Calculated properties

At the r2SCAN meta-GGA level, the zirconium-silicon pair (Zr$_{Al}$–Si$_{Al}$) in wurtzite aluminium nitride (P6$_3$mc) (lowest formation energy configuration for each q) (remark: not checked against measurements) shows a transition level above valence band (+1/0) of 4.11 eV, a pressure coefficient of the transition level's height above the valence band (+1/0) of 6 meV/GPa and a pressure coefficient of the transition level's depth below the conduction band (+1/0) of 36 meV/GPa. According to rev-vdW-DF2, the band of the bend of OH bonded to Ga and In (the lower in wavenumber of 2 such; one mode per cell) at the reacting site after the step O-H* + SiH3(NiPr2) → O-SiH3* + HNiPr2 on a-InGaZnO$_4$ surface at a coverage of 6.9 OH/nm² (computational cell 1.2 nm² in area) (remark: not checked against measurements; one small patch, and a learned potential made the glass; the product may have lower forms; less sure, as it couples to atoms that were held) has an infrared intensity (per cell, field normal to the surface) of 7.2 km/mol. According to DFT (PBEsol), perovskite SrTiO$_3$ with 4 Sr replaced by Ba and 4 Ti by Zr in a supercell of 8 formula units (one quasi-random atomic arrangement, lattice vectors frozen at their stress-free values, symmetry P1, pseudo-cubic axes a, b, c from shortest to longest, one domain at 0 K) (remark: the same calculation in r2SCAN+rVV10 missed its lab check; the cell is polar, so this may be a frozen ferroelectric's response; omits the quantum motion that keeps real SrTiO3 non-polar) has a lowest principal static permittivity of 57.7, a middle principal static permittivity of 67.2 and a highest principal static permittivity of 80.1. According to r²SCAN with half a core hole, an O atom (neighbours Ga at 1.79 Å (which has 4 O), Ga at 1.88 Å (4 O), Ga at 1.91 Å (5 O)) in amorphous Ga-Zn-O with Ga:Zn = 5:1 (pristine, quenched model 2, 1 eV broadening, energies calibrated against the measured ZnO peak) (remark: not checked against measurements; a learned potential made the glass) has a peak cross-section of the O K-edge absorption (1st of 2 peaks) of 1.33 Mb and a peak cross-section of the O K-edge absorption (2nd of 2 peaks) of 0.90 Mb. At the PBEsol on HSE06 geometries level, the hydrogen-indium pair (H$_{i}$–In$_{Hf}$) in monoclinic hafnium(IV) oxide (P2$_1$/c) (charge +1, spin 1/2, about C1 symmetry, nucleus: Hf with 7 O at 2.05 to 2.27 Å, 2.11 Å from the atom with the most spin) (remark: the isotropic part lacks core polarization) shows an isotropic ¹⁷⁷Hf hyperfine coupling a of -12.5 MHz and an axial ¹⁷⁷Hf hyperfine coupling b (A∥ = a + 2b) of -0.41 MHz. According to r²SCAN-D4/SMD//B3LYP-D4, H$_3$PO$_4$-induced splitting of TaO(OH)$_2$-OTaO(OH)$_2$ (Ta$_2$O$_5$ model cluster) at its Ta–O bond under aqueous conditions (pathway with the entering group first bound to the metal, at 1 M etchant with 2 more explicit waters) (remark: this method missed its lab check; the change with temperature is unreliable; a lower path may exist; the metal has fewer neighbors than in many solids, so may react far more easily than its film; the metal may hold too few waters; ωB97M-V's barriers on metals are below measured ones; forms with a further bridge, which can be much lower, were left out) has a log10 of the Eyring rate per bond in s⁻¹ (80 °C, 1 mol/L of etchant) of 2.3 and a log10 of the Eyring rate per bond in s⁻¹ (160 °C, 1 mol/L of etchant) of 4.3. According to r²SCAN+rVV10, a calcium atom occupying a lead lattice site (Ca$_{Pb}$) in B1 lead monoselenide has a Bader charge of the Ca atom (defect charge 0) of 1.50 e. At the rev-vdW-DF2 level, TDMAHf on bare ZrN (100) (molecular adsorption, coverage 0.73 nm⁻²) (remark: the same calculation in r2SCAN+rVV10 missed its lab check) shows an adsorption energy (negative if bound) of -2.97 eV. At the RPBE on r²SCAN geometries level, substitutional zirconium on an tantalum site in a-Ta$_{50}$N$_{32}$O$_{18}$ (avg. over sites) (remark: not checked against measurements; a learned potential made the glass) shows a substitution energy (against bulk Zr and bulk Ta) of -0.67 eV. At the RPBE//rev-vdW-DF2 level, SiH$_2$I* → SiH$_2$* + I* on the Si-terminated Mo$_5$Si$_3$(110) surface shows an activation barrier from the adsorbed reactant of 0.54 eV. At the RPBE ΔSCF on r²SCAN+rVV10 geometries level, a Si atom (bonded to 4 Br, and to Ir of the surface) of intact adsorbed SiBr4 on adsorbate-free Ir(111) (coverage 0.98 × 10¹⁴ cm⁻²) (remark: its lab check passed, but had no case like this; at best metastable, as a reacted form is lower) shows a core-level Si 2p3/2 binding energy (from the Fermi level, calibrated to one measured line) of 101.05 eV. According to HSE06 at r²SCAN's lattice, Al on Zr's site next to N on O's site in monoclinic ZrO2 (P21/c) (charge +3, at a 3-fold site of O, C1 symmetry) has a bond length N-O (the shortest at the defect, 72-site cell, one k-point) of 1.290 Å and a mean distance from Al to 3 O neighbours (for the defect's Al, 72-site cell, one k-point) of 1.846 Å. At the HSE06 on r²SCAN geometries level, an H atom (of a hydroxyl; nearest O at 0.986 and 1.62 Å; its O has Ga at 1.86 Å (which has 4 O), In at 2.11 Å (6 O)) at interstitial H (charge -1; as a hydroxyl; nearest metals Ga at 2.2 Å, Ga at 2.4 Å, In at 2.7 Å, In at 3.0 Å and Ga at 3.2 Å) in amorphous In-Ga oxide (In:Ga = 1:5) (remark: such values missed their lab check, which had only other elements; a learned potential made the glass; metals trap two of the electrons, and in HSE06 such forms are almost never as stable as charge +1; includes a lasting rearrangement of the glass) shows a quadrupole coupling C_Q of ²H of 0.224 MHz and a field-gradient asymmetry η of 0.05. At the HSE06 on r²SCAN geometries level, the nearest metal to an H on metal at an O vacancy holding one H (charge +1) in amorphous InGaZnO_x (In/Ga/Zn molar ratio 2/1/2) (remark: such values missed their lab check; a learned potential made the glass; some sites include a lasting rearrangement of the glass) shows a size of the quadrupole coupling C_Q of ⁶⁷Zn (mean over 8 sites where that is Zn) of 21.9 MHz, a size of the quadrupole coupling C_Q of ⁶⁷Zn (lowest of 8 sites where that is Zn) of 16.7 MHz, a size of the quadrupole coupling C_Q of ⁶⁷Zn (highest of 8 sites where that is Zn) of 28.3 MHz, a scatter (1σ) of the size of the quadrupole coupling C_Q of ⁶⁷Zn (over 8 sites where that is Zn) of 4.1 MHz, a size of the quadrupole coupling C_Q of ⁷¹Ga (mean over 9 sites where that is Ga) of 15.8 MHz and a size of the quadrupole coupling C_Q of ⁷¹Ga (lowest of 9 sites where that is Ga) of 7.3 MHz. According to G0W0@ωB97X-D3(BJ)//ωB97X-D3(BJ), gaseous CH2=NH (name: methanimine) (remark: not checked against measurements) has a binding energy of occupied level 5 (counted from the highest, with levels of like energy grouped) of 21.0 eV and a binding energy of occupied level 6 (counted from the highest, with levels of like energy grouped) of 28.8 eV. At the r²SCAN+rVV10 level, a single Sb adatom on the Pt(111) surface (remark: the program warned about an electronic state) shows a distance to the nearest Pt atom (at the easiest hop's saddle) of 2.51 Å, a height above the clean surface's outermost atom (at the easiest hop's saddle) of 1.98 Å, a Bader charge (at the easiest hop's saddle) of 0.78 e and a magnitude of its Hirshfeld spin moment (at the easiest hop's saddle) of 0.00 μB. According to rev-vdW-DF2, SiH$_3$SiH$_2$ adsorbed on Mo(321) with an I precoverage of 5.4 nm⁻² (slab area 1.11 × 10⁻¹⁴ cm² per cell) (remark: an adsorbate has partly split; an adsorbed state may be short-lived) has a net Bader charge on the adsorbate of -0.75 e, a work function change on adsorption of 0.01 eV and a highest harmonic wavenumber of the adsorbate of 2122 cm-1. According to LC-ωPBE-D3(BJ)/SMD//B3LYP-D4, the reaction of F⁻ with SiF$_3$-CH$_2$Cl in water that breaks the Si-C bond (cluster model of an as-made or post-plasma low-k film) (3 additional explicit water molecules, 1 M etchant, associative mechanism) (remark: this method missed its lab check; no saddle was found, so a constrained structure stands in for it) has a Gibbs energy of the first transition state relative to the separated reactants (Si-F forms, 25 °C) of 31.9 kJ/mol. According to r²SCAN+rVV10, the reaction In(CH3)2* → InCH3* + CH3(g) (desorption of a radical) at a surface Sb atom on otherwise clean GaSb(110) (1.58 nm² cell) (remark: not checked against measurements) has a desorption energy of 2.00 eV. According to r²SCAN+rVV10, ZrO$_2$:Sc (Pca2₁, 12.5% cation-site substitution, 3.12% of O sites vacant for charge balance) ((001)-oriented film, ε = 0% (biaxial), one Zr$_{28}$Sc$_4$O$_{62}$ special quasirandom structure, monodomain, x1 along the long cell axis, x3 along P referenced to fluorite) (remark: functionals disagree widely) has a clamped-ion piezoelectric constant e33 of 0.52 C/m² and an internal-strain part of the piezoelectric constant e33 of -0.86 C/m². At the HSE06 hybrid DFT level, interstitial oxygen close to the interface of m-HfO$_2$(001) with amorphous SiO$_2$ (2.1 Å into the monoclinic HfO2 from interface 1, bonded to 1 O at charge +2, bonded to 1 Hf + 2 Si at charge -2) (remark: one site in one model; the defect moves or rebonds away from this site) shows a net spin moment (charge state -2) of 0.00 μB, a length of the O atom's shortest bond, to Si (charge state -2) of 1.618 Å and an intrinsic atomic orbital (IAO) charge of the O atom (charge state -2) of -0.86 e. At the r²SCAN+rVV10 level, layered hexagonal phase of GaN with a lutetium cation fraction of 33.3%, constrained to stay flat (in-plane lattice fixed to that of wurtzite (0001) at +3% biaxial strain, one Ga$_{32}$Lu$_{16}$N$_{48}$ special quasirandom structure) (remark: not checked against measurements) shows a lattice constant a of 3.459 Å and a lattice constant c of 4.768 Å. At the HSE06 hybrid DFT level, the vacancy-calcium pair (V$_{O}$–Ca$_{Ga}$) in beta-gallium sesquioxide (with the Ga site 6-coordinated by O (⟨d⟩ = 2.00 Å) and the O site 3-coordinated by Ga (⟨d⟩ = 1.87 Å), net spin moment 1 μ_B at q = 0, 0 μ_B at q = -1, q = 0 metastable) (remark: one charge is never the lowest (negative U); the host also self-traps holes; such energies were too low in their lab check) shows a vertical emission energy if radiative (hole capture at charge -1) of 0.92 eV and a vertical photoionization energy (hole release from charge 0) of 3.71 eV. According to PBEsol on HSE06 geometries, the yttrium-yttrium pair (Y$_{Zr}$–Y$_{Hf}$) in hafnium zirconate (Pc) (polar orthorhombic phase, Hf and Zr in alternate (001) planes, charge -1, spin 1/2, about C1 symmetry, nucleus: Zr with 7 O at 1.98 to 2.26 Å, 3.09 Å from the atom with the most spin) (remark: this charge is never the stable one; the isotropic part is numerically unsure by about 3 MHz; the isotropic part lacks core polarization) has an isotropic ⁹¹Zr hyperfine coupling a of 2.23 MHz. At the rev-vdW-DF2 level, CH$_3$CH(CH$_2$)CH$_3$/Ni$_2$Al$_3$(10$\bar{1}$1) adlayer system with Al termination (slab area 1.21 × 10⁻¹⁴ cm² per cell) (remark: not checked against measurements; a forced packing, past saturation) shows a mean formation energy per adsorbate (5.8 per nm², against CH4(g) and H2(g)) of 2.46 eV, a mean formation energy per adsorbate (6.6 per nm², against CH4(g) and H2(g)) of 3.04 eV and a mean formation energy per adsorbate (8.3 per nm², against CH4(g) and H2(g)) of 4.87 eV. At the dielectric-dependent range-separated hybrid r²SCAN level, a pair of substitutional Cl atoms on adjacent top and bottom Se sites in freestanding monolayer 2H-WSe$_2$ (remark: such values missed their lab check) shows a transition level above valence band (+2/+1) of 0.58 eV, a transition level below conduction band (+2/+1) of 1.99 eV, a transition level relative to the vacuum level (+2/+1) of -5.18 eV, a transition level above valence band (+1/0) of 1.16 eV, a transition level below conduction band (+1/0) of 1.42 eV and a transition level relative to the vacuum level (+1/0) of -4.61 eV. At the RPBE//rev-vdW-DF2 level, Rh(100) slab with a SiF adsorbate layer (slab area 1.16 × 10⁻¹⁴ cm² per cell) shows a mean formation energy per adsorbate (13.8 per nm², against HF(g), SiH4(g) and H2(g)) of -2.34 eV. According to r²SCAN+rVV10//rev-vdW-DF2, SiHCl$_3$ on Si-terminated Mo$_3$Si(110) with 14.8 F atoms per nm² preadsorbed (slab area 1.35 × 10⁻¹⁴ cm² per cell) (remark: the same calculation in rev-vdW-DF2 missed its lab check on clean surfaces; the surface itself rearranges; the layer rearranges into a lower form than its reference; may include a further rebuilding of the surface; it binds differently on the clean surface) has a change in adsorption energy from the clean surface (positive if weaker) of 0.16 eV. According to rev-vdW-DF2, CH$_3$F(ads) → CH$_3$(ads) + F(ads) on RuAl(110) with mixed Al/Ru termination (remark: not checked against measurements) has a reaction energy (each species adsorbed separately) of -1.46 eV. According to binary-encounter-Bethe (BEB) theory on G0W0 levels//ωB97X-D3(BJ), gaseous Pd(CO)3 (name: tricarbonylpalladium) (remark: not checked against measurements) has a total electron-impact ionization cross section at 70 eV of 15.0 Å², a total electron-impact ionization cross section at 100 eV of 15.2 Å², a total electron-impact ionization cross section at 200 eV of 13.0 Å², a total electron-impact ionization cross section at 500 eV of 8.09 Å² and a total electron-impact ionization cross section at 1000 eV of 5.03 Å². At the r2SCAN meta-GGA level, a Si vacancy near the Si$_4$O$_5$N$_2$/Si(001) interface (3.3 Å into the Si from interface 2, at a site bonded to 4 Si) (remark: one site in one model; shallow levels aren't counted; includes a wider rearrangement of the stack; the carrier is trapped on other atoms nearby; its rebonding leaves an atom further out short of a bond; a broken-symmetry spin state) shows a stable charge with the Fermi level at the CBM of Si of 0.00 e. At the r²SCAN-D4/SMD//B3LYP-D4 level, water-induced Ge–H bond rupture in Ge(GeH$_3$)(SiH$_3$)$_2$–H, a cluster model for SiGe, in aqueous solution (3 additional explicit water molecules, pure water, direct pathway without an adduct) (remark: this method missed its lab check) shows a Gibbs energy of the reactant complex relative to the separated reactants (25 °C) of 20.9 kJ/mol, a Gibbs energy of the transition state relative to the separated reactants (Ge-O forms, Ge-H breaks and H transfer, 25 °C) of 177.2 kJ/mol and a Gibbs energy of the product complex relative to the separated reactants (25 °C) of 24.2 kJ/mol.